Calculated properties

[DD-r²SCAN] α-quartz silica, substitutional P impurity at the Si site neighboring a substitutional Mg impurity at the Si site, spin state with total moment 1 μB for defect charge 0 and 0 μB for defect charge -1 (remark: such values missed their lab check): relaxation energy (charge 0, from the geometry of charge -1) = 1.54 eV, Huang Rhys factor (charge 0, from the geometry of charge -1) = 36, effective phonon energy (charge 0, along the 0/-1 configuration coordinate) = 36 meV, relaxation energy (charge -1, from the geometry of charge 0) = 1.72 eV, Huang Rhys factor (charge -1, from the geometry of charge 0) = 35, effective phonon energy (charge -1, along the 0/-1 configuration coordinate) = 43 meV
[PBEsol ΔSCF on r²SCAN+rVV10 geometries] hydroxylated m-ZrO2(-111) at a bridging OH coverage of 4.5 nm⁻², C atom (bonded to 3 C and Ru; one of 2 alike) of intact adsorbed Ru(EtCp)2, surface concentration Γ = 0.75 nm⁻² (remark: its lab check passed, but had no case like this): core-level C 1s binding energy (from the vacuum level of the adsorbate-free surface, calibrated to one measured line) = 289.69 eV
[HSE06 on r²SCAN geometries] amorphous In-Ga-O with In:Ga = 2:1, O atom (bonded to 3 In at 2.04 to 2.31 Å), melt-quench model no. 3, without defects (remark: such values missed their lab check; a learned potential made the glass): quadrupole coupling C_Q of ¹⁷O = 5.82 MHz
[PBE0-D3(BJ)//ωB97X-D3(BJ)] the gas-phase ligand exchange Mo(N(CH3)2)4 + SiH2I2 → Mo(N(CH3)2)3I + SiH2IN(CH3)2 (remark: not checked against measurements; part of the path wasn't followed, so the barrier may be higher; one step's saddle wasn't found in DFT): transition-state enthalpy at 298 K (relative to the separated reactants, singlet path, step 2 of 2) = 10.5 kJ/mol